Crystal & Symmetry & Case & Method & Remark & Principal fluorine-19 hyperfine coupling closest to zero [MHz] & Middle-magnitude ¹⁹F HFC tensor principal component [MHz] & Largest-magnitude principal value of the ¹⁹F hyperfine tensor [MHz] & Core spin-polarization component of the ¹⁹F isotropic HFCC [MHz] \\
\hline
ordered Hf$_{0.5}$Zr$_{0.5}$O$_{2}$ & #7 & carbon–fluorine complex (C$_{\mathrm{O}}$–F$_{\mathrm{O}}$), polar orthorhombic phase, Hf and Zr in alternate (001) planes, charge 0, spin 1/2, on the O site with 1 Hf and 2 Zr at a mean 2.11 Å and the O site with 2 Hf and 2 Zr at a mean 2.19 Å, about C1 symmetry, nucleus: F with 2 Zr at 2.20 to 2.28 Å, 1 Hf at 2.26 Å and 1 O at 2.44 Å, part of the defect, 2.82 Å from the atom with the most spin & HSE06 & this charge is never the stable one; in a test radical the isotropic part was over 25% off the all-electron value & 0.65 & -5.47 & -8.80 & -0.25 \\